Simulation summary

formula  space group  system  method  remark  result
(001)-oriented polar orthorhombic Hf0.5Zr0.5O2 (space group Pca2_1) between short-circuited (110)-oriented molybdenum electrodes  -  8 cation planes thick, ordered alloy, bcc Mo strained to fit the film, abrupt single-domain model, polarization counted from cubic fluorite, with 1/2 O removed for each outermost cation at its top interface, at the top electrode  PBEsol on r2SCAN+rVV10 geometries  the same calculation in r2SCAN+rVV10 missed its lab check; includes any change in the interface's bonding  n-type SBH difference between polarization states (away from minus toward the electrode) 0.33 eV
fluorinated wurtzite ZnO(10-10), with 11.9 F per nm²  -  O atom (in C5HF6O2; bonded to C, and to Zn of the surface) of reacted hexafluoroacetylacetone (enol) (split into C5HF6O2 (on Zn) and H (on O)), coverage 0.75 per nm²  PBEsol ΔSCF on r2SCAN+rVV10 geometries  its lab check passed, but had no case like this; the surface is metastable, as it has a lower form; other products may be lower  O 1s core ionization energy (relative to the vacuum level of the surface with no adsorbate, calibrated using one experimental peak) 538.15 eV; oxygen 1s core-electron binding energy shift (ΔCEBE) from the same level in the substrate 0.95 eV
gaseous ZnHI  -  name: hydridoiodozinc  binary-encounter-Bethe (BEB) theory on G0W0 levels//ωB97X-D3(BJ)  not checked against measurements  total electron-impact ionization cross section Q_ion(10 eV) 0.0184 Å²; total electron-impact ionization cross section Q_ion(12 eV) 0.939 Å²; total electron-impact ionization cross section Q_ion(15 eV) 2.57 Å²; total electron-impact ionization cross section Q_ion(20 eV) 4.69 Å²; total electron-impact ionization cross section Q_ion(30 eV) 7.26 Å²; total electron-impact ionization cross section Q_ion(50 eV) 8.82 Å²
non-crystalline CaMgSi2O6  -  one H2 molecule  transition-state theory on r2SCAN on r2SCAN+rVV10 geometries  not checked against measurements; a learned potential made the glass; uncertain by an order of magnitude or more; a real film may be far more permeable; in some cells a lower path may be missing, or one of the path's saddles is unconfirmed, so the barrier may be too low  common logarithm of the infinite-dilution permeability in mol m⁻¹ s⁻¹ Pa⁻¹ at T = 25 °C (median of 5 supercells) -33.4; common logarithm of the infinite-dilution permeability in mol m⁻¹ s⁻¹ Pa⁻¹ at T = 200 °C (median of 5 supercells) -26.1; common logarithm of the infinite-dilution permeability in mol m⁻¹ s⁻¹ Pa⁻¹ at T = 400 °C (median of 5 supercells) -22.5; common logarithm of the infinite-dilution permeability in mol m⁻¹ s⁻¹ Pa⁻¹ at T = 900 °C (median of 5 supercells) -18.7
a-In–Ga–Zn–O with cation ratio In:Ga:Zn = 1:3:6  -  O atom (bonded to 1 In, 1 Ga and 2 Zn; to 1 In, 1 Ga and 1 Zn without the defect; 2.98 Å from the defect) at an O vacancy (charge +2; the missing O was bonded to 1 Ga and 2 Zn; nearest metals Zn at 2.3 Å, Zn at 2.4 Å, Zn at 2.9 Å, Ga at 3.0 Å and Ga at 3.1 Å)  HSE06 on r2SCAN geometries  such values missed their lab check; a learned potential made the glass; includes a lasting rearrangement of the glass; the sign means little, as η is near 1  ¹⁷O NMR quadrupolar coupling parameter C_Q 3.48 MHz
H_O substitution in the TiN(001)/amorphous Ta2O5/TiN(001) sandwich containing 5.2 extra O per nm²  -  2.3 Å from the electrode's outer plane at interface 1, at a site bonded to 1 Ta + 1 Ti, 8.6×10¹³ per cm²  LAK  one site in one model; the defect moves or rebonds away from this site  ΔN_Bader of the electrode due to the defect (positive for electrons gained) 1.19; Bader effective charge of the H atom (negative = electrons gained) 0.58 e
zinc-blende ZnS(110), with one H2S for each top Zn, a third of them split into SH and H  -  O atom (in HO2; bonded to H and O; donating an H bond to S) of reacted O3 (split into HO2 (with H from the slab, on S) and HOS (with SH from the slab, on Zn)), coverage 0.82 per nm²  r2SCAN ΔSCF on r2SCAN+rVV10 geometries  not checked against measurements; the surface is metastable, as it has a lower form; other products may be lower; less sure, as electrons probably drifted into a level that the hole pulls down  O 1s XPS binding-energy shift relative to O bonded to 2 O in O3 gas -9.38 eV; screening (final-state) part of the O 1s binding-energy shift vs. O bonded to 2 O in O3(g) -3.06 eV
HfC  Fm-3m  Mo on Hf's site  r2SCAN meta-GGA  -  q_Bader(Mo) 1.59 e; Mo site moment, m(Mo) 0 μB; relaxation volume -5.6 Å3; shortest molybdenum-carbon distance 2.26 Å
Pb at the Cu(111)/TiN(111) coincidence interface with N-terminated TiN  -  substituting for Cu 0.8 Å from the interface plane, one solute atom per 0.66 nm², matched at 4:3 surface cells, rotated by 30°, TiN strained by -2.4% and -2.4%  r2SCAN meta-GGA  not checked against measurements; an idealized interface, with no sites tried inside the TiN  impurity segregation energy with respect to the substitutional position in bulk Cu (negative = attractive) 0.69 eV
(0001)-oriented beta-Si3N4 with surface concentrations of 6.0 NH2/nm2 and 6.0 NH/nm2  -  reaction N-SiH2(NMe2)* + NH3 → N-SiH2(NH2)* + HNMe2 (co-reactant's ligand exchange; following N-H* + SiH2(NMe2)2 → N-SiH2(NMe2)* + HNMe2; the grafted Si is bonded to one NH of the surface), 1.50 nm² cell  r2SCAN+rVV10  -  calculated E_LUMO − E_HOMO of the thin slab before the step (surface states counted) 3.79 eV; calculated band gap of the thin slab at the transition state (surface states included) 3.63 eV; calculated final-state band gap E_g of the thin slab (with surface states, without any gas-phase product) 3.77 eV
bare monoclinic ZrO2(001)  -  ordered monolayer of the thiol C10H5F17S (R-SH → RS* + H*, R = 1H,1H,2H,2H-perfluorodecyl, H* on a surface anion), 3.73 molecules per nm², 1 per cell  rev-vdW-DF2  this kind of calculation missed its lab check  film thickness from the topmost atom of the uncoated substrate to the topmost atom of the monolayer, ignoring hydrogen 13.8 Å
amorphous ZrSiO4  -  one Ne atom, at one cell's lowest site, centred 2.81 Å from the nearest atom of the undisturbed glass, closest contact Ne to O 2.83 Å  r2SCAN on r2SCAN+rVV10 geometries  not checked against measurements; a learned potential made the glass  insertion energy (from the gas phase, negative when bound) -0.05 eV